Calculated properties

the reaction Ru(MeCp)2(g) + 12 (CH3)2NNH2(g) → Ru(s) + 12 CH3NCH2(g) + 12 HCN(g) + 19 H2(g) | ωB97M(2) with measured sublimation enthalpies (remark: the same calculation in ωB97M-V missed its lab check) | Δ_rH(298 K) 16.23 eV
net ALD reaction MoF5 (g) + 5/3 SiH3CH3 (g) → Mo (s) + 5/3 SiF3CH3 (g) + 5/2 H2 (g) | ωB97M-V with measured sublimation enthalpies (remark: this method missed its lab check) | Δ_rH(298 K) -7.78 eV